{"compound": "full-Heusler MnNi2Sn", "system": "-1% axial strain in the [110] direction", "method": "MACE-MPA-0 (machine-learned potential)", "energy relative to the unstrained cell [meV/atom]": 0.368, "uniaxial stress, positive in tension [GPa]": -0.806}
{"compound": "trigonal ZrPCl", "space_group": "P3m1, trigonal", "system": "under biaxial strain of -1.6% in the (0001) plane", "method": "PET-OMat-S+D3(BJ) (machine-learned potential)", "energy relative to the unstrained cell [meV/atom]": 4.474, "mean in-plane stress, positive in tension [GPa]": -2.095}
{"compound": "monoclinic Co3NiSi8", "space_group": "C2/m, monoclinic", "system": "under biaxial strain of -1.5% in the (100) plane", "method": "PET-OMat-S (machine-learned potential)", "energy relative to the unstrained cell [meV/atom]": 5.184, "mean in-plane stress, positive in tension [GPa]": -4.197}
{"compound": "orthorhombic Ir2GeSi", "space_group": "Pmn21, orthorhombic", "system": "ε = -3% along [100], all other strain components zero", "method": "PET-OMAD-S (machine-learned potential)", "energy relative to the unstrained cell [meV/atom]": 7.981, "uniaxial stress, positive in tension [GPa]": -5.802}
{"compound": "rhombohedral Bi8Te9", "space_group": "R-3m, rhombohedral", "system": "under biaxial strain of -2% in the (0001) plane", "method": "rVV10", "energy relative to the unstrained cell [meV/atom]": 5.536, "mean in-plane stress, positive in tension [GPa]": -1.244}
{"compound": "tetragonal RuPt", "space_group": "P4/mmm, tetragonal", "system": "under biaxial strain of -1.6% in the (001) plane", "method": "DFT (r2SCAN)", "remark": "doubtful", "energy relative to the unstrained cell [meV/atom]": 10.79}
{"compound": "hexagonal LaAgO2", "space_group": "P-6m2, hexagonal", "system": "(0001) biaxial strain, ε_∥ = -4.5%, ε_⊥ = 0", "method": "DFT (r2SCAN)", "remark": "doubtful: it includes the strain energy of another functional's geometry", "energy relative to the unstrained cell [meV/atom]": 35.67}
{"compound": "trigonal Mg3ZnO4", "space_group": "P3m1, trigonal", "system": "under biaxial strain of +1.5% in the (11-20) plane", "method": "PET-OMAD-S (machine-learned potential)", "energy relative to the unstrained cell [meV/atom]": 2.755, "mean in-plane stress, positive in tension [GPa]": 2.569}
{"compound": "Pd3NiGe2Si2", "space_group": "Pm", "system": "+1.5% uniaxial strain along [100]", "method": "MACE-MPA-0 (machine-learned potential)", "energy relative to the unstrained cell [meV/atom]": 1.303, "uniaxial stress, positive in tension [GPa]": 1.866}
{"compound": "rhombohedral Ga5AlN6", "space_group": "R3, rhombohedral", "system": "+1.6% axial strain in the [0001] direction", "method": "MACE-MPA-0 (machine-learned potential)", "energy relative to the unstrained cell [meV/atom]": 3.089, "uniaxial stress, positive in tension [GPa]": 5.377}
{"compound": "monoclinic PdPtSi2", "space_group": "P21/m, monoclinic", "system": "-0.5% axial strain in the [010] direction", "method": "DFT (PBEsol)", "energy relative to the unstrained cell [meV/atom]": 0.179, "uniaxial stress, positive in tension [GPa]": -0.585}
{"compound": "anatase TiO2", "system": "-1% axial strain in the [110] direction", "method": "DFT (PBEsol)", "energy relative to the unstrained cell [meV/atom]": 0.615, "uniaxial stress, positive in tension [GPa]": -1.675}
{"compound": "orthorhombic CaMgAsI", "space_group": "Pmm2, orthorhombic", "system": "under biaxial strain of +1.5% in the (001) plane", "method": "DFT (PBEsol)", "energy relative to the unstrained cell [meV/atom]": 1.309, "mean in-plane stress, positive in tension [GPa]": 0.404}
{"compound": "tetragonal Pb2ZrTiO6", "space_group": "P4mm, tetragonal", "system": "(100) biaxial strain, ε_∥ = -3.6%, ε_⊥ = 0", "method": "CHGNet 0.3.0 (machine-learned potential)", "energy relative to the unstrained cell [meV/atom]": 23.44, "mean in-plane stress, positive in tension [GPa]": -7.607}
{"compound": "Cd3Se3O10", "space_group": "P21", "system": "-4.5% biaxial strain in the (010) plane", "method": "DFT (PBEsol)", "remark": "doubtful", "energy relative to the unstrained cell [meV/atom]": 18.47}
{"compound": "trigonal LaLuO3", "space_group": "P3m1, trigonal", "system": "-1% axial strain in the [0001] direction", "method": "DFT (r2SCAN)", "energy relative to the unstrained cell [meV/atom]": 0.698, "uniaxial stress, positive in tension [GPa]": -1.181}